DFT results

Y_Hf–V_O pair at the 180° domain wall lying in the (100) plane of the polar o-phase (Pca2₁) of HfO2, with the tetragonal pattern reversed and the polar layers in register, charge +1, defect at (0, 0, 0) and (0.25, -0.25, -0.25) of the non-polar parent's cell, 3-fold O site, one defect per 51 Å² of wall, wall moving with oxygen crossing the cation plane / r2SCAN+rVV10 (remark: not checked against measurements; the defect changes its form as the wall passes; a layer can be half reversed, so the wall's places are only nominal; the wall slides freely from some places; uncorrected for its images' field, which can attract the wall) / largest overall uphill energy for the domain wall to get past the defect, easier of the two directions 1.134 eV / overall energy barrier for the domain wall to pass the defect, harder direction 1.334 eV